compound  symmetry  case  theory  remark  ⁴³Ca Fermi contact coupling [MHz]  anisotropic ⁴³Ca hyperfine constant b (A∥ = a + 2b) [MHz]
cubic Y2O3  Ia-3  Ca on Y's site next to F on O's site, charge -1, spin 1/2, on the Y site with 6 O at a mean 2.28 Å, about C1 symmetry, nucleus: Ca with 5 O at 2.27 to 2.38 Å and 1 F at 2.30 Å, part of the defect, 4.24 Å from the atom with the most spin  r2SCAN on HSE06 geometries  the isotropic part lacks core polarization  -2.09  -0.09
wurtzite GaN  P63mc  Ca on Ga's site next to Ca on Ga's site, charge -1, spin 1/2, about Cs symmetry, nucleus: Ca with 4 N at 2.20 to 2.24 Å, part of the defect, 2.24 Å from the atom with the most spin  PBEsol on HSE06 geometries  the isotropic part lacks core polarization  2.71  -5.43
monoclinic HfO2  P21/c  Ca on Hf's site next to W on Hf's site, charge +1, spin 1/2, about C1 symmetry, nucleus: Ca with 7 O at 2.22 to 2.43 Å, part of the defect, 2.27 Å from the atom with the most spin  r2SCAN on HSE06 geometries  this charge is never the stable one; the isotropic part lacks core polarization  0.75  -0.57
β-gallium sesquioxide  -  complex of Li in an interstitial position and substitutional Ca on the Ga site (Li_i–Ca_Ga), charge +1, spin 1/2, on the Ga site with 6 O at a mean 2.00 Å, about C1 symmetry, nucleus: Ca with 6 O at 2.14 to 2.31 Å, part of the defect, 2.31 Å from the atom with the most spin  DD-PBE0 on HSE06 geometries  the isotropic part lacks core polarization  2.04  -0.52
α-Al2O3  R-3c  Ca on Al's site next to interstitial H, charge +1, spin 1/2, about C1 symmetry, nucleus: Ca with 7 O at 2.08 to 2.89 Å and 1 H at 2.15 Å, part of the defect, 3.99 Å from the atom with the most spin  hybrid DFT (HSE06)  the isotropic part lacks core polarization  -13.6  -3.31
monoclinic zirconium(IV) oxide  -  complex of an O vacancy and substitutional Ca on the Zr site (V_O–Ca_Zr), charge -1, spin 1/2, on the O site with 3 Zr at a mean 2.09 Å, about C1 symmetry, nucleus: Ca with 6 O at 2.19 to 2.36 Å, part of the defect, 4.06 Å from the atom with the most spin  hybrid DFT (HSE06)  the isotropic part lacks core polarization  -15.7  -1.84